## Rb4Ce3YS8 [R-3m]
r²SCAN+rVV10 shifted to the HSE06 gap results
absorption threshold for vertical transitions at α = 1 μm⁻¹: 3.07 eV
calculated absorption threshold measured from the band-gap energy: 0.12 eV
absorption threshold for vertical transitions at α = 10 μm⁻¹: 5.41 eV
absorption coefficient at 589 nm from direct transitions: 0.00 per μm
ideal solar cell efficiency for a 0.5 μm thick absorber with direct absorption only: 3.5 %